Task: estimate the r2SCAN+D3(BJ)-ATM result for TaMo₂TiS₈ in Pmm2, No. 25.
Answer: N(E) within ~0.4 eV of EF 0.445 states/eV per atom

Q: What does r2SCAN give for B substituting for N (site 2 of 2) in TaNbN in P31m (1 in 9)?
A: The N(E) within ~0.4 eV of EF is 0.339 states/eV per atom.

Q: What does r2SCAN give for NbMoTe₄ in P6̄m2, No. 187?
A: The N(E) within ~0.4 eV of EF is 0.430 states/eV per atom.

Q: What does rVV10 give for TaHf₃Se₇Te in P3m1, No. 156?
A: The N(E) within ~0.4 eV of EF is 0.290 states/eV per atom.

Task: estimate the r2SCAN result for Cd3In in Pm-3m.
Answer: N(E) within ~0.4 eV of EF 0.322 states/eV per atom

Q: What does PBEsol give for V_Mn⁰ in Ga₄Mn in Im3̄m, No. 229 (30-atom cell)?
A: The N(E) within ~0.4 eV of EF is 0.427 states/eV per atom, the spin polarization near EF is 6.84 %, the net μ_spin per cell is 1.181 Bohr magnetons and the largest single-site spin moment (m_max) is 0.731 Bohr magnetons.

Task: estimate the PBE result for BaSi₂ in P6/mmm, No. 191.
Answer: N(E) within ~0.4 eV of EF 0.527 states/eV per atom

Q: What does r2SCAN give for Ni_Cu (site 5 of 6) in Cu₃Co₄ in P3m1, No. 156 (16.7% Ni)?
A: The N(E) within ~0.4 eV of EF is 0.650 states/eV per atom, the spin polarization near EF is -57.01 %, the net μ_spin per cell is 14.76 Bohr magnetons and the largest single-site spin moment (m_max) is 1.924 Bohr magnetons.